DFT results

When a nanosheet of Bi1 Ge1 Sb1 Te4 (+3% biaxial strain in its plane) is calculated with PBE0@PBE, the theoretical band gap is 1.1 eV.
When Pt3CoGeSi3 [Pm] (-1.5% biaxial strain in the (001) plane) is calculated with GGA-PBEsol, the density of states within about 0.2 eV of the Fermi level is 0.281 states/eV per atom, the energy relative to the unstrained cell is 6.579 meV/atom and the mean in-plane stress, positive in tension is -4.901 GPa.